Computed values

Within r2SCAN, the (311) surface of L12 NbRu3 [Pm-3m] (5.8 Å film) is found to have a specific surface energy of 3.0 J m⁻².

NaAlSe2 [I4/mcm] was studied in GW (G0W0@r²SCAN), where its theoretical electronic band gap equals 3.8 eV.